{"formula": "monoclinic hafnium oxide", "sg": "P2_1/c, No. 14", "case": "pair made of a substitutional Al impurity at the Hf site and Cu at an interstitial site, charge +3, spin 1/2, about C1 symmetry, nucleus: Cu with 5 O at 1.80 to 2.36 Å, 1 Al at 2.53 Å and 1 Hf at 2.68 Å, part of the defect, 3.24 Å from the atom with the most spin", "xc": "PBEsol on HSE06 geometries", "remark": "transition-metal guests' couplings missed their lab check", "isotropic ⁶³Cu hyperfine coupling a [MHz]": -3.09, "axial ⁶³Cu hyperfine coupling b (A∥ = a + 2b) [MHz]": -3.13}